## Na₃Ca₂BiO₆ in #70, (001) surface plane, film thickness 5.0 Å
LDA results
EA: 2.3 eV

## BaAg₂SiSe₂Te₂ in #42, (110) surface plane, film thickness 14.5 Å
PBEsol+SOC results
EA: 3.9 eV

## BaMo₂F₈ in #71, (010) surface plane, film thickness 8.3 Å
r²SCAN results
remark: not the ground state
EA: 3.4 eV

## BaSrTe₂ in #123, (110) surface plane, film thickness 17.0 Å
PBEsol results
EA: 2.8 eV

## TiSn₄S₅Se₅, nanosheet
TASK results
EA: 5.5 eV

## YAgSSe in P21, (001) surface, 13.0 Å film
N12-SX results
EA: 3.9 eV

## ZnSb₂ in #96, (001) surface plane, film thickness 10.5 Å
HSE06 results
EA: 3.4 eV

## AgCdGaTe₃ in #8, (010) surface plane, film thickness 4.4 Å
WC results
EA: 3.1 eV